DFT results

Sr2NiO3 (P42/mmc); r2SCAN meta-GGA; ΔHf -2.39 eV atom⁻¹